compound & space group & system & method & remark & result \\
\hline
the reaction CH3Cl* → CH3* + Cl* on Si-terminated hexagonal MoSi2(10-11) & - & - & RPBE//rev-vdW-DF2 & the reactant is unbound in this method, so this means little & activation barrier relative to the adsorbed reactant 1.20 eV \\
bimolecular gas-phase exchange InF3 + AlCl3 → InClF2 + AlCl2F & - & - & ωB97X-D3(BJ) & - & ΔS$_{r}$(T = 298 K, P = 1 bar) 15.8 J/(mol K); zero-point energy correction to the reaction enthalpy 0.9 kJ mol⁻¹ \\
1H-MoTe$_{2}$ monolayer, free-standing, with one top-side Te point vacancy and one Mn atom & - & - & rev-vdW-DF2 on r²SCAN+rVV10 geometries & not checked against measurements; the path didn't fully converge; assumes that the spin changes freely; leaving the opening costs more & energy barrier for penetration through the sheet from above, measured from the landing site 1.38 eV; ΔE‡ for upward passage through the sheet, relative to the landing site on the lower face 1.38 eV \\
gas-phase reaction Pd(CO)2 → Pd(CO) + CO & - & - & r²SCAN-D4//PBE0-D3(BJ) & not checked against measurements & ΔH$_{diss}$(298 K) of the bond 163.2 kJ mol⁻¹ \\
θ-CuAl$_{2}$ ($\bar{7}$ $\bar{4}$ 5)/($\bar{8}$ $\bar{1}$ $\bar{5}$) 78° asymmetric GB & - & - & DFT-r2SCAN & not checked against measurements; sensitive to the k-points & grain boundary formation energy 0.5 J m⁻² \\
bare Ir(111) surface & - & surface Ir atom (bonded to 9 Ir, and to Si of the adsorbate; 0.1 Å above the adsorbate-free surface's top heavy atom) beside reacted SiMe3Cl (split into C3H9Si (on Ir) and Cl (on Ir)), areal coverage of 0.98 per square nanometer & r²SCAN+rVV10 & other products may be lower & Ir-Ir bond length (min) 2.69 Å; Ir-Ir bond length (max) 2.76 Å; Ir–Si bond length to the adsorbate 2.42 Å \\
cubic AlAs & - & B interstitial defect (B$_\text{i}$), ground-state configuration along the migration path & DFT-r2SCAN & a rival form or path lies close; not checked against measurements & defect relaxation volume in charge state +1 at E$_{F}$ = E$_{VBM}$ 19.6 Å^3; defect relaxation volume in charge state +1 at E$_{F}$ = E$_{CBM}$ 16.4 Å^3 \\
reaction NH* + O* → OH* + N* on Si-terminated C49-TiSi2(021) (axes a < c < b) & - & - & RPBE//rev-vdW-DF2 & the barrier may be too low, as DFT didn't follow the whole path & E$_{a}$ relative to separately adsorbed reactants 1.07 eV \\
exit-channel complex of the gas-phase RuCl4 + AlH3 → RuHCl3 + AlH2Cl ligand exchange & - & spin-zero state & r²SCAN-D4//ωB97X-D3(BJ) & not checked against measurements; a ground state's spin is unsure & ΔH_298 with respect to the isolated reactants -299.8 kJ mol⁻¹ \\
amorphous SiO$_{2}$ with a surface F coverage of 4.1 nm⁻² & - & etch step (*O)2SiF2 + H(g) → (*O)SiHF2 + *O• (H• breaking the Si-O back bond, from the Si side), site with one Si having initial d(Si–F) = 1.56, 1.58 Å and d(Si–O) = 1.60, 1.61 Å, breaking the 1.60 Å bond, cell area 1.45 nm² & r²SCAN+rVV10 & this method missed its lab check on barriers; a lower path may exist; one patch of a glass that a learned potential made; one site of one small amorphous model; semilocal DFT tends to lower or remove radicals' barriers; the surface is metastable, as it has a lower form & activation energy E$_{a}$ with respect to the adsorbed reactant state 2.33 eV; ΔE$_{TS}$ vs. isolated reactants 2.28 eV; energy barrier for the reverse reaction 0.44 eV; overall activation barrier ΔE‡ (largest uphill difference between any state and a subsequent one) 2.33 eV \\
Ru-Al compound RuAl & #221 & atomic site-swapping disorder, long-range order parameter S = 0.91, with 1 fully ordered and 0 fully disordered & LDA on PBEsol geometries & run without spin, though such a defect may be magnetic & DOS at E$_{F}$ 0.80 states/(eV atom); excess energy per atom over the defect-free crystal 0.053 eV/atom \\
free pair of neutral chromium atoms & - & lowest electronic state found, relative to the separated-atom limit & scalar-relativistic r²SCAN & not checked against measurements & pair potential V(r) at r = 0.2 Å 10713.8 eV; pair potential V(r) at r = 0.25 Å 6567.5 eV; pair potential V(r) at r = 0.3 Å 4199.8 eV; pair potential V(r) at r = 0.35 Å 2815.5 eV; pair potential V(r) at r = 0.4 Å 1976.7 eV; pair potential V(r) at r = 0.45 Å 1440.9 eV \\
CuAu-I ordered In$_{0.5}$Ga$_{0.5}$As & - & In vacancy (VIn), atomically ordered alloy, global-minimum geometry for each charge state q & DFT-HSE06 & it may have changed its form; not checked against measurements & thermodynamic transition level ε(-1/-2) relative to the valence band maximum under +2% biaxial strain in the (001) plane 0.418 eV \\
CH$_{2}$CH* → CH$_{2}$* + CH* step on the Ni-terminated (100) facet of δ-Ni$_{2}$Si, indexed with b < a < c & - & - & rev-vdW-DF2 & this method missed its lab check & activation barrier relative to the adsorbed reactant 1.30 eV \\
gaseous IrCp(C2H4)2 & - & name: (cyclopentadienyl)bis(ethylene)iridium & ωB97X-D3(BJ) & - & zero-point energy 5.330 eV \\
a-InGaZnO (In:Ga:Zn = 1:2:1) & - & H atom (of a hydroxyl; nearest O at 1.001 and 1.65 Å; its O has Ga at 1.87 Å (which has 4 O), In at 2.13 Å (5 O)) at interstitial H (charge +1; as a hydroxyl; nearest metals In at 2.5 Å, Ga at 2.5 Å, In at 2.6 Å, Ga at 3.0 Å and Ga at 3.0 Å) & DFT-r2SCAN & such values missed their lab check, which had only other elements; a learned potential made the glass; includes a lasting rearrangement of the glass & C_Q (e²qQ/h) of ²H 0.192 MHz; η$_{Q}$ 0.16 \\
Cu & Fm-3m & Mo-S pair (Mo on Cu's site and S on Cu's site), 108-site supercell, 4.53 Å apart, on lattice sites 4.37 Å apart, sharing 2 host neighbours & DFT-r2SCAN & - & shortest sulfur-copper distance 2.46 Å; displacement of S from the ideal lattice site 0.14 Å \\
the aqueous cleavage of the Si-Si bond of SiH2-SiH2 in the ring SiH2(SiH2)3 (a cluster model of amorphous silicon) by water & - & 3 further explicit waters, in pure water, direct path with no adduct & PBE0-D3(BJ)/SMD//B3LYP-D4 & this method missed its lab check; the change with temperature is unreliable & log10 of the pseudo-first-order Eyring rate constant per bond in s⁻¹ at 80 °C in pure water -2.2; log10 of the pseudo-first-order Eyring rate constant per bond in s⁻¹ at 160 °C in pure water -0.7 \\
Co(CH3NC(CH3)NCH2) adsorbed on Co(0001) & - & - & rev-vdW-DF2 & - & shortest bond between an Co atom of the adsorbate and an Co atom of the surface 2.22 Å; shortest adsorbate-to-substrate C–Co bond distance 2.12 Å; shortest adsorbate-to-substrate N–Co bond distance 1.88 Å; length of the longest C-N bond within the adsorbed species 1.46 Å; internal C-C bond length of the adsorbate 1.51 Å; Co-N bond length of the adsorbed species 1.90 Å \\
amorphous InGaZnO$_{4}$ surface at a coverage of 6.9 OH per nm² & - & C atom (bonded to 3 H and C) of intact adsorbed EtOH, areal coverage of 0.86 per square nanometer & PBEsol ΔSCF on r²SCAN+rVV10 geometries & not checked against measurements; one small patch, and a learned potential made the glass; the surface is metastable, as it has a lower form & core-level C 1s binding-energy shift (relative to C bonded to 3 H and C in gaseous EtOH) -0.96 eV \\
F-transfer step from adsorbed CF$_{3}$ to the Ru(0001) surface, CF$_{3}$* → CF$_{2}$* + F* & - & - & r²SCAN+rVV10//rev-vdW-DF2 & the same calculation in rev-vdW-DF2 missed its lab check & activation barrier relative to the adsorbed reactant 0.12 eV \\
the gas-phase ion-pair formation e⁻ + Sc(SH) → Sc⁺ + SH⁻ + e⁻ & - & - & PBE0-D3(BJ)//ωB97X-D3(BJ) & not checked against measurements; a ground state's spin is unsure & 0 K thermochemical threshold energy 7.50 eV \\
regular near-interfacial C-C bond in SiO$_{2}$-on-4H-SiC model 4 (polar basal planes) & - & 1.1 Å into the 4H-SiC from interface 1, the Si face, (0001), of 4H-SiC against SiO2, total charge 0, reaction: C-C + NH3 → C-NH2 + H-C & DFT-r2SCAN & one path at one site in one model; not checked against measurements & E$_{IS}$ − E(site⁰) − E(NH$_{3}$, gas) 0.48 eV; saddle-point energy relative to the neutral site and NH$_{3}$ at infinite separation 3.62 eV; final-state energy relative to the isolated neutral site and gas-phase NH$_{3}$ 1.81 eV \\
oxygen interstitial defect in a-In-Zn-O, In/Zn = 1/3 & - & per-site values, averaged & DFT-r2SCAN & a learned potential made the glass; not checked against measurements, and a related check on crystals missed & (2−/0) transition level above the valence band 0.53 eV \\
Te vacancy in freestanding monolayer GaTe & - & - & rev-vdW-DF2 & - & q at E$_{F}$ = E$_{VBM}$ + E$_{g}$/2 0.00 e \\
isolated neutral Y–Bi atom pair & - & lowest state identified, spin-unrestricted SCF & scalar-relativistic LDA & unlike r2SCAN's & number of unpaired electrons (n$_{α}$ − n$_{β}$) at r = 0.5 Å 2; number of unpaired electrons (n$_{α}$ − n$_{β}$) at r = 1.6 Å 0.00 \\
perovskite-structured CaTiO$_{3}$ & - & (001) thin film at a biaxial misfit strain of 0%, Pnma symmetry & r²SCAN+rVV10 & not checked against measurements & O contribution to the valence band maximum 0.96; normalised weight w_Ti at the conduction band edge 0.95 \\
C in place of N at the 180° domain wall on (21-30) in wurtzite AlN & - & an IDB* with a kink every 2½ cells, whose step moves those kinks, at +4% biaxial strain across the polar axis, charge -1, one defect per 83 Å² of wall & LDA on r²SCAN+rVV10 geometries & not checked against measurements; uncorrected for its images' field, which can attract the wall & energy barrier for the domain wall to step through the defect in the easier direction 0.446 eV; domain-wall step barrier through the defect, harder direction 0.448 eV; largest overall uphill energy for the domain wall to get past the defect, easier of the two directions 0.671 eV; overall energy barrier for the domain wall to pass the defect, harder direction 0.681 eV \\
gas-phase reaction GaCl2(OAc) → GaCl2 + OAc & - & - & a collision-limit estimate on ωB97M-V//PBE0-D3(BJ) & not checked against measurements & upper bound on log10(k∞/s⁻¹) at 200 °C -30.1; upper bound on log10(k∞/s⁻¹) at 300 °C -21.5; upper bound on log10(k∞/s⁻¹) at 400 °C -15.4 \\
amorphous Ga-Zn oxide (Ga:Zn = 2:1) & - & O atom (bonded to 2 Ga and 1 Zn; 3.08 Å from the defect) at interstitial H (charge -1; as H on metal; nearest metals Ga at 1.7 Å, Ga at 1.8 Å, Ga at 3.2 Å, Ga at 3.3 Å and Ga at 3.6 Å) & DFT-r2SCAN & not checked against measurements; a learned potential made the glass; usually not the lowest form at this charge; includes a lasting rearrangement of the glass; without the cell's charged background, about 0.2 eV higher per unit of positive charge; with the core hole its sign may differ & initial-state O 1s binding energy relative to the average for oxygen in the defect-free film -0.54 eV; initial-state oxygen 1s core-electron binding energy minus that of the same atom without the defect 0.01 eV \\
gaseous ethylene glycol & - & O atom (bonded to H and C; O-C 1.42 Å), isolated molecule & HSE06 ΔSCF on r²SCAN+rVV10 geometries & - & O 1s XPS binding energy on the vacuum scale with single-line experimental calibration 538.63 eV; O 1s BE shift from O with 2 bonded H neighbors in H$_{2}$O vapor -1.27 eV \\
gaseous MoO2Cl(NH2) & - & name: amidochlorodioxomolybdenum & ωB97X-D3(BJ) & - & center–ligand internuclear distance R(Mo–O) 1.668 Å; molybdenum–chlorine distance 2.268 Å; molybdenum–nitrogen distance 1.913 Å; Cl–Mo–N angle 110 °; Cl–Mo–O angle 110 °; minimum N-Mo-O angle 108 ° \\